Calculated properties

Crystal	Space group	System	Functional	Remark	Result
multilayer WS₂ (layers: 5, stacking: AbA CaC AcA CbC BcB)	-	atomic planes listed from the bottom, A/B/C for anions and a/b/c for cations	LDA	not checked against measurements; the LDA lacks long-range dispersion	binding energy per interface between layers 12.38 meV/Å^2
InBr₂ + F⁺ + 2e⁻ channel in the electron ionization of gas-phase InFBr₂	-	-	B2GP-PLYP-D3(BJ)//ωB97X-D3(BJ)	not checked against measurements	0 K thermochemical threshold energy 21.75 eV
a-In–Ga–Zn–O with cation ratio In:Ga:Zn = 2:3:1	-	O atom (bonded to 3 In; 3.28 Å from the defect) at an O vacancy holding one H (charge +1; as H on metal; the missing O was bonded to 1 In and 2 Ga; nearest metals Ga at 1.7 Å, In at 2.0 Å, Ga at 2.8 Å, Ga at 2.9 Å and Ga at 3.3 Å)	HSE06 on r²SCAN geometries	such values missed their lab check; a learned potential made the glass	electric quadrupole coupling constant C_Q of the O-17 nucleus 3.21 MHz
a-InGaZnO₄ cooled at a rate of 270 × 10¹² K/s	-	O atom (bonded to 1 In and 2 Ga; 2.68 Å from the defect) at an O vacancy (charge 0; the missing O was bonded to 1 In, 2 Ga and 1 Zn; nearest metals Ga at 1.5 Å, Zn at 1.7 Å, Ga at 2.4 Å, In at 2.5 Å and In at 3.5 Å)	HSE06 on r²SCAN geometries	such values missed their lab check; a learned potential made the glass	electric quadrupole coupling constant C_Q of the O-17 nucleus -5.40 MHz
the reaction SiHI* → SiH* + I* on Si-terminated C54-TiSi2(111)	-	-	harmonic transition-state theory on RPBE//rev-vdW-DF2	-	log10 of the rate constant of the forward reaction in s⁻¹ at 200 °C 8.1; log10 of the rate constant of the forward reaction in s⁻¹ at 300 °C 8.9; log10 of the rate constant of the forward reaction in s⁻¹ at 400 °C 9.5; log₁₀(k_−1/s⁻¹), reverse step, per site with θ = 1 for each reacting adsorbate, T = 300 °C 9.6
gas-phase negative ion formation via e⁻ + CuF(NH₂) → Cu(NH₂)⁻ + F	-	-	r²SCAN-D4//ωB97X-D3(BJ)	not checked against measurements; the double hybrid and the other functionals disagree	0 K thermochemical threshold energy 3.86 eV
alpha-quartz SiO2	P3221	Zr on Si's site next to interstitial O, charge -2	r2SCAN	-	QTAIM charge of a single O atom 3.2 Å away from the defect centre -1.48 e; QTAIM charge of a single Si atom 3.3 Å away from the defect centre 3.22 e; QTAIM charge of a single O atom 3.6 Å away from the defect centre -1.62 e; O QTAIM charge (single atom, 3.8 Å from the defect centre, lower-valued of 2 site types there) -1.60 e; Bader charge of one O atom 3.8 Å from the defect center (higher value of the 2 types at that distance) -1.52 e; QTAIM charge of a single Si atom 3.8 Å away from the defect centre 3.24 e
diamond cubic Si	Fd-3m	Pd on Si's site next to interstitial H, charge 0, spin 1/2, about C1 symmetry, nucleus: Si with 1 H at 1.70 Å, 3 Si at 2.32 to 2.37 Å and 1 Pd at 2.44 Å, 4.04 Å from the atom with the most spin	r²SCAN on HSE06 geometries	-	local spin population from Voronoi analysis 0.085 electrons
amorphous HfO2 on monolayer MoS2	-	Hf atom (bonded to 5 O at 1.93 to 2.13 Å; 2.6 Å from the defect's centre; 2.2 Å into the amorphous HfO2 from the interface) at an O vacancy (charge +2; 2.1 Å into the amorphous HfO2 from the interface) in a stack	HSE06 ΔSCF on HSE06+D3(BJ) geometries	atoms' shifts narrowly missed their lab check; one small model of the interface; the frozen core made Hf's shifts 21% too large in test molecules	Hf 4f binding energy shift with respect to the same atom without the defect 0.45 eV
gas-phase reaction TeEt2 + NH3 → TeEt(NH2) + C2H6	-	-	PBE0-D3(BJ)	not checked against measurements; the barrier from the reactants' complex may be much higher	one-step activation enthalpy at 298 K relative to the separated reactants 269.5 kJ/mol; activation entropy ΔS‡ at 298 K and 1 bar, elementary step, referenced to the isolated reactants -140 J/(mol K)
reaction Ni(dmap)* + H* → Ni* + Hdmap* on Ni(111)	-	Hdmap: 1-dimethylamino-2-propanol, dmap: 1-dimethylamino-2-propoxide	rev-vdW-DF2	-	TS Ni···C distance (bond cleavage) 3.30 Å; transition-state O–H distance for the bond being formed 1.43 Å; magnitude of the TS imaginary frequency with the slab atoms held fixed 854 cm-1; total net Bader charge of the adsorbed species in the TS geometry -0.31 e; ΔZPE‡ (forward) -0.10 eV
freestanding (111)-oriented HfO₂ thin film 5 cation layers thick, cut from the ferroelectric orthorhombic Pca2_1 phase	-	polar axis along c, 1 O per surface replaced by 2 F each, per 45 Å² cell	r²SCAN+rVV10	not checked against measurements; includes the effect of the field from its faces' net charge	area-normalized excess energy ΔE/2A (average of both faces, relative to the crystal and free HF and H₂O at 0 K) 0.870 J/m^2; total energy referenced to the monoclinic (P21/c) bulk crystal and isolated HF and H₂O at T = 0 K 288.7 meV per cation; energy of the exchange reaction between the bare film and HF, evolving H₂O, per O replaced by 2 F (negative if exothermic) -2.503 eV